Task: estimate the rev-vdW-DF2 result for the reaction cyclo[CH(SiI2)CHCHCHCH]* → cyclo[CH(SiI)CHCHCHCH]* + I* on Ru/Si-terminated CsCl-type RuSi(110) (remark: this method missed its lab check).
Answer: activation barrier from the adsorbed reactant 0.20 eV